Q: What does r2SCAN give for DyHg2 in P6/mmm?
A: The average Bader volume of Dy is 18.2 Å³ and the average Bader volume of Hg is 26.3 Å³.

Task: estimate the r2SCAN result for Hf4SiC2 in Cmcm.
Answer: nearest-neighbour Hf–C distance 2.25 Å and nearest-neighbour Hf–Si distance 2.63 Å

Task: estimate the r2SCAN result for Rb3Ca(AsO4)2 in C2/m.
Answer: absolute value of eQV_zz/h at the arsenic nucleus 21.0 MHz and highest As NQR frequency 10.5 MHz

Task: estimate the r2SCAN+rVV10 result for K2NiTiS4 in C2/c.
Answer: nearest-neighbour Ni–S distance 2.24 Å, nearest-neighbour Ti–S distance 2.25 Å and nearest-neighbour K–S distance 3.36 Å